First-principles data

We ran DFT-PBEsol on Ba2Cl3F (Pn-3m) (remark: doubtful: the cell and its end members may not have kept one structure) and found that its energy of mixing from BaF2 and BaCl2 in the Fm-3m structure is 121.4 meV/atom.